Computed values

r2SCAN+rVV10 predicts that the reaction Zn (adatom) + In (top layer) → Zn (top layer) + In (adatom) (incorporation of an adatom) on InN(10-10) clean surface (periodic surface cell, 1.61 nm²) has an average distance from the Zn adatom to its bonded host neighbors of 2.66 Å and a mean length of the bonds between zinc in the uppermost layer and neighbouring host atoms of 1.97 Å.
PBE0-D3(BJ)/SMD//B3LYP-D4 gives the aqueous cleavage of the Si-H bond of Si(SiH3)2F-H (a cluster model of silicon) by water (3 further explicit waters, in pure water, associative path) (remark: this method missed its lab check) an activation free energy at 25 °C (largest rise from the reactants or any earlier minimum) of 64.2 kJ mol⁻¹ and a log10 of the reaction rate per bond in 1/s from the Eyring equation for pure water at 25 °C of 1.5.